Calculated properties

Compound & Space group & Case & Theory & Remark & Result \\
\hline
free-standing α-Al2O3(0001) slab (corundum, R-3c) with 8 cation layers & - & orientation given for a 4.8 × 4.8 × 13.0 Å bulk cell, each surface carrying 1 adsorbed NH3 per 20 Å² & r²SCAN+rVV10 & not checked against measurements & mean cation Bader charge in cation layer 1 (counted from the surface, mean of both faces) 2.49 e; mean cation Bader charge in cation layer 2 (counted from the surface, mean of both faces) 2.52 e; mean cation Bader charge in cation layer 3 (counted from the surface, mean of both faces) 2.52 e; mean cation Bader charge in cation layer 4 (counted from the surface, mean of both faces) 2.52 e \\
clean Au(111) & - & ordered monolayer of the phosphonic acid C18H39O3P (R-PO(OH)2 → RPO3H* + ½ H2, R = octadecyl) & r²SCAN+rVV10 on rev-vdW-DF2 geometries & this kind of calculation missed its lab check; without the herringbone reconstruction & packing density with the lowest energy per molecule (out of 3.43, 3.92 and 4.58) 4.58 molecules/nm² \\
cyclo[C(CHCH2)CHCHCHCH] adsorbed on Co(0001) & - & - & rev-vdW-DF2 & this method missed its lab check & formation energy (against CH4(g) and H2(g)) 5.85 eV \\
Ag & Fm-3m & shear plane (110), shear direction [1-10], remaining stresses zero & GGA-PBEsol & - & true shear stress (at 17.5% shear strain) 1.60 GPa; true shear stress (at 21% shear strain) 1.38 GPa \\
tetragonal SnO & - & Ta in an interstitial position & r²SCAN+rVV10 & - & Bader charge of the Ta atom (defect charge +2) 2.27 e; Bader charge of the Ta atom (defect charge 0) 2.10 e \\
gas-phase ion-pair formation e⁻ + W(CO)5(NCMe) → W(CO)4(NCMe)⁻ + CO⁺ + e⁻ & - & NCMe: acetonitrile & B2GP-PLYP-D3(BJ)//ωB97X-D3(BJ) & not checked against measurements & thermochemical threshold energy at 0 K 14.69 eV \\
polar orthorhombic (Pca21) ZrO2 with Tm on 18.8% of the cation sites and compensating vacancies on 4.69% of the O sites & - & 0 GPa, Zr26Tm6O61 quasirandom supercell, single configuration, single domain, 1-axis on the long axis, 3-axis on the polarization vector as defined from cubic fluorite & DFT-LDA & not checked against measurements; the polar phase is strongly distorted; functionals disagree widely & piezoelectric constant d33 -1.1 pm/V; piezoelectric constant d33,f of a clamped film (along c) -0.63 pm/V \\
NH2 adlayer on Si-terminated TiSi2 (C54) (111) & - & in-plane cell area 1.36 nm² & rev-vdW-DF2 & not checked against measurements; the surface itself rearranges; may be far too high, as forms that rebuild the surface were set aside & mean formation energy per adsorbate (11.7 per nm², against NH3(g) and H2(g)) -0.49 eV; mean formation energy per adsorbate (13.2 per nm², against NH3(g) and H2(g)) -0.42 eV; mean formation energy per adsorbate (15.4 per nm², against NH3(g) and H2(g)) -0.24 eV \\